PET-MAD-S 1.6 (machine-learned potential) predicts that Ge_Al in Pt-Zn-Al compound PtZn2Al in P6_3/mmc, no. 194 (1 in 8) has a substitutional energy of 1.02 eV. MS-PBEl gives O substituting for N (next to 2 Mg, 3 Nb and 1 Sc) in MgScNb2N4 in P2/m (1 in 16) (remark: doubtful: it includes the strain energy of another functional's geometry) a substitutional energy of -2.78 eV.